PET-MAD-S 1.6 (machine-learned potential) predicts that Sr4AsP3F4 (space group Cm) has a GH of 26.36 GPa, a VRH-averaged elastic modulus E of 68.64 GPa, a highest Γ-point phonon frequency of the simulation cell of 430.4 cm-1, an E_mix (ref. SrAsF and SrPF, both Cmcm) of -5.333 meV/atom, a ν_VRH of 0.302 and a longitudinal wave speed cL in a polycrystal of 4.728 km/s.
r²SCAN predicts that monoclinic CuInSeS (space group Cc, #9) has a GH of 25.39 GPa, a VRH-averaged elastic modulus E of 67.62 GPa, an E_mix (ref. CuInSe₂ and CuInS₂, both I4̄2d) of 1.993 meV/atom, a ν_VRH of 0.332, a longitudinal wave speed cL in a polycrystal of 4.377 km/s and a speed of sound (shear waves, polycrystal) of 2.196 km/s.